Computed values

trigonal CrSnTaO6 [P-31c] by r2SCAN+U → shear modulus 107 GPa, elastic modulus 271 GPa, ν 0.27, crystallographic density Dx 7.41 g/cc, K 192 GPa, universal anisotropy index (5G_V/GR + KV/KR − 6) 0.25
ScHfRu [Amm2] by DFT-r2SCAN → shear modulus 68.2 GPa, elastic modulus 172 GPa, ν 0.26, crystallographic density Dx 9.57 g/cc, K 121 GPa, universal anisotropy index (5G_V/GR + KV/KR − 6) 0.12
Sr4AlRuO8 [Cmmm] by DFT-r2SCAN → shear modulus 78.4 GPa, elastic modulus 197 GPa, ν 0.26, crystallographic density Dx 5.45 g/cc, K 134 GPa, universal anisotropy index (5G_V/GR + KV/KR − 6) 0.03
Sr2Rh4ZnGa3 [P-4m2] by DFT-r2SCAN → shear modulus 37.4 GPa, elastic modulus 100 GPa, ν 0.34, crystallographic density Dx 7.57 g/cc, K 104 GPa, universal anisotropy index (5G_V/GR + KV/KR − 6) 0.21